At the r2SCAN+rVV10 level, K2Cu(C2O4)2·4H2O (P2_1/c) shows a ΔEf of -1.27 eV per atom.
According to r2SCAN+rVV10, C2H8NO6P (P2_1/c) has a ΔEf of -1.08 eV per atom.